First-principles data

SnSSe (Se-Sn-S from the top) on SnSe2 in the AbC CbA stacking, stacking sequence read from the bottom up, capital letters denote anions, lattice-matched by strain by rev-vdW-DF2 (remark: not checked against measurements) → electrostatic potential of the top vacuum region relative to the bottom one 345.3 mV
bilayer of GaSe-type Ga2SSe (Se-Ga-Ga-S from the bottom) on GaS midway between AbbA BaaB and AbbA CbbC stacking, stacking sequence read from the bottom up, capital letters denote anions, lattice-matched by strain by rev-vdW-DF2 (remark: not checked against measurements) → electrostatic potential of the top vacuum region relative to the bottom one -242.8 mV
bilayer of ZrSSe (S-Zr-Se from the bottom) in AbC AcB stacking, sites labeled bottom to top, uppercase for anions and lowercase for cations by rev-vdW-DF2 (remark: not checked against measurements) → electrostatic potential of the top vacuum region relative to the bottom one -4.7 mV, interlayer shear mode frequency in the rigid-layer approximation 14.4 cm⁻¹, rigid-layer compressional mode frequency 34.3 cm⁻¹
antiparallel bilayer of CdI2-type ZnCl2 on GaS in AbbA CbA stacking, stacking sequence read from the bottom up, capital letters denote anions, lattice-matched by strain by HSE06-D3(BJ) on r2SCAN+rVV10 geometries (remark: not checked against measurements) → electrostatic potential of the top vacuum region relative to the bottom one 78.0 mV
a bilayer of GaSe-type GaInSe2 (Se-In-Ga-Se from the bottom) on ZrSe2 in AbC BaaB stacking, sites lettered from the bottom, anions in capitals, strained to a common lattice by optB86b-vdW (remark: not checked against measurements) → electrostatic potential of the top vacuum region relative to the bottom one 223.7 mV, interlayer shear mode frequency in the rigid-layer approximation 10.7 cm⁻¹, rigid-layer compressional mode frequency 27.1 cm⁻¹
an antiparallel bilayer of CdI2-type ZnBr2 on SnS2 in AbC CbA stacking, sites lettered from the bottom, anions in capitals, strained to a common lattice by HSE06-D3(BJ) on r2SCAN+rVV10 geometries (remark: not checked against measurements) → electrostatic potential of the top vacuum region relative to the bottom one 10.9 mV
bilayer of ZrSSe (Se-Zr-S from the bottom) on ZrS2 in AbC BaC stacking, stacking sequence read from the bottom up, capital letters denote anions, lattice-matched by strain by HSE06-D3(BJ) on r2SCAN+rVV10 geometries (remark: not checked against measurements) → electrostatic potential of the top vacuum region relative to the bottom one -1.6 mV
bilayer of GaSe-type Ga2SSe (S-Ga-Ga-Se from the bottom) on ZrS2 in AbC BaaB stacking, stacking sequence read from the bottom up, capital letters denote anions, lattice-matched by strain by rev-vdW-DF2 (remark: not checked against measurements) → electrostatic potential of the top vacuum region relative to the bottom one 231.3 mV, interlayer shear mode frequency in the rigid-layer approximation 14.1 cm⁻¹, rigid-layer compressional mode frequency 32.5 cm⁻¹
2-QL Al2Te3 film (α-In2Se3 prototype) with AbBcA–BaCcB stacking and an octahedral–octahedral interface, sites labeled bottom to top, uppercase for anions and lowercase for cations by optB86b-vdW (remark: not checked against measurements) → electrostatic potential of the top vacuum region relative to the bottom one 54.6 mV, interlayer shear mode frequency in the rigid-layer approximation 12.4 cm⁻¹, rigid-layer compressional mode frequency 21.2 cm⁻¹, interlayer electrostatic potential difference (top minus bottom, averaged over each layer's atoms) 49.9 mV
bilayer of GaSe-type GaInSe2 (Se-Ga-In-Se from the bottom) in AbbA AbbA stacking, sites labeled bottom to top, uppercase for anions and lowercase for cations by optB86b-vdW (remark: not checked against measurements) → electrostatic potential of the top vacuum region relative to the bottom one -358.9 mV
a bilayer of ZrSSe (S-Zr-Se from the bottom) on SnS2 in AbC CaB stacking, sites lettered from the bottom, anions in capitals, strained to a common lattice by HSE06-D3(BJ) on r2SCAN+rVV10 geometries (remark: not checked against measurements) → electrostatic potential of the top vacuum region relative to the bottom one -110.3 mV
bilayer van der Waals heterostructure of MgCl2 on GaS in the antiparallel AbbA AcB configuration, stacking sequence read from the bottom up, capital letters denote anions, lattice-matched by strain by HSE06-D3(BJ) on r2SCAN+rVV10 geometries (remark: not checked against measurements) → electrostatic potential of the top vacuum region relative to the bottom one 32.3 mV
a bilayer of GaSe-type GaInS2 (S-In-Ga-S from the bottom) on SnS2 in AbC BccB stacking, sites lettered from the bottom, anions in capitals, strained to a common lattice by HSE06-D3(BJ) on r2SCAN+rVV10 geometries (remark: not checked against measurements) → electrostatic potential of the top vacuum region relative to the bottom one 451.6 mV
a bilayer of MoSiGeN4 (N-Si-N-Mo-N-Ge-N from the bottom) in AbBcBbA BaAcAaB stacking, sites lettered from the bottom, anions in capitals by HSE06-D3(BJ) on r2SCAN+rVV10 geometries (remark: not checked against measurements) → electrostatic potential of the top vacuum region relative to the bottom one -1134.4 mV
antiparallel bilayer of Bi2Te3 in AbCaB CbAcB stacking, sites labeled bottom to top, uppercase for anions and lowercase for cations by HSE06-D3(BJ) on r2SCAN+rVV10 geometries (remark: not checked against measurements) → electrostatic potential of the top vacuum region relative to the bottom one 45.2 mV
parallel bilayer of MgBr2 on GaSe in AbbA AbC stacking, stacking sequence read from the bottom up, capital letters denote anions, lattice-matched by strain by optB86b-vdW (remark: not checked against measurements) → electrostatic potential of the top vacuum region relative to the bottom one 49.8 mV
a bilayer of PtSSe (S-Pt-Se from the bottom) on GaS midway between AbbA BcA and AbbA CaB stacking, sites lettered from the bottom, anions in capitals, strained to a common lattice by rev-vdW-DF2 (remark: not checked against measurements) → electrostatic potential of the top vacuum region relative to the bottom one 540.2 mV
an antiparallel bilayer of CdCl2 on HfSe2 in AbC BaC stacking, sites lettered from the bottom, anions in capitals, strained to a common lattice by rev-vdW-DF2 (remark: not checked against measurements) → electrostatic potential of the top vacuum region relative to the bottom one 25.1 mV, interlayer shear mode frequency in the rigid-layer approximation 12.4 cm⁻¹, rigid-layer compressional mode frequency 28.9 cm⁻¹
bilayer of α-In2Se3-type Ga2Te3 (fourfold side down) in AbBcA BaAcB stacking, sites labeled bottom to top, uppercase for anions and lowercase for cations by optB86b-vdW (remark: not checked against measurements; rough, as the gap is nearly or fully closed; a layer's own planes slip at some shifts, so it may keep its form only by symmetry) → electrostatic potential of the top vacuum region relative to the bottom one -866.3 mV, interlayer shear mode frequency in the rigid-layer approximation 11.6 cm⁻¹, rigid-layer compressional mode frequency 19.9 cm⁻¹
bilayer of HfSSe (S-Hf-Se from the bottom) on SnS2 in AbC CaB stacking, stacking sequence read from the bottom up, capital letters denote anions, lattice-matched by strain by optB86b-vdW (remark: not checked against measurements) → electrostatic potential of the top vacuum region relative to the bottom one -90.5 mV
bilayer of GaSe-type GaInS2 (S-In-Ga-S from the bottom) on GaSe in AbbA AbbA stacking, stacking sequence read from the bottom up, capital letters denote anions, lattice-matched by strain by optB86b-vdW (remark: not checked against measurements) → electrostatic potential of the top vacuum region relative to the bottom one 260.6 mV
van der Waals bilayer of MoSSe in AbA BcB registry with the Se sides of its two Se-Mo-S layers facing each other, biaxial strain ε = +2%, site order: bottom to top, uppercase = anion by rev-vdW-DF2 (remark: not checked against measurements) → electrostatic potential of the top vacuum region relative to the bottom one -48.3 mV, interlayer shear mode frequency in the rigid-layer approximation 19.5 cm⁻¹, rigid-layer compressional mode frequency 32.3 cm⁻¹, K-point splitting of the top two valence bands 56 meV, interlayer electrostatic potential difference (top minus bottom, averaged over each layer's atoms) -45.6 mV
a parallel bilayer of MoGe2N4 in AbBcBbA BcCaCcB stacking, sites lettered from the bottom, anions in capitals by HSE06-D3(BJ) on r2SCAN+rVV10 geometries (remark: not checked against measurements) → electrostatic potential of the top vacuum region relative to the bottom one 120.7 mV
a bilayer of PtSSe (S-Pt-Se from the bottom) on HfS2 in AbC CaB stacking, sites lettered from the bottom, anions in capitals, strained to a common lattice by rev-vdW-DF2 (remark: not checked against measurements) → electrostatic potential of the top vacuum region relative to the bottom one 776.5 mV
bilayer of PtSSe (S-Pt-Se from the bottom) in AbC AbC stacking, sites labeled bottom to top, uppercase for anions and lowercase for cations by r2SCAN+rVV10 (remark: not checked against measurements) → electrostatic potential of the top vacuum region relative to the bottom one 1209.7 mV, 2D electron density lost by the bottom layer to the top layer 8.23 ×10¹² cm⁻²
antiparallel bilayer of GaSe-type AlSe on GaSe in AbbA AccA stacking, stacking sequence read from the bottom up, capital letters denote anions, lattice-matched by strain by optB86b-vdW (remark: not checked against measurements) → electrostatic potential of the top vacuum region relative to the bottom one 14.8 mV
PtSSe (S-Pt-Se from the top) on PtSe2 in the AbC CbA stacking, stacking sequence read from the bottom up, capital letters denote anions, lattice-matched by strain by HSE06-D3(BJ) on r2SCAN+rVV10 geometries (remark: not checked against measurements) → electrostatic potential of the top vacuum region relative to the bottom one -760.4 mV